Calculated properties

Calculations on Rh-on-Rh(111) thermal ALD, MeCpRh(CHD) pulse then O3 pulse (doses: 10 Pa for 2 s then 100 Pa for 10 s, with 5 s purges, chd: 1,3-cyclohexadiene) with a mean-field microkinetic model on rev-vdW-DF2 (worse than guessing on published processes) (remark: this model missed its lab check; the model has no sink for the precursor's carbon, so any that stays limits growth; no growth of Rh, with solid RhO2 favoured; that may be false, as this functional puts deposition too far uphill) yield a net Rh loading per cycle at T = 100 °C of 0.00 atoms/nm².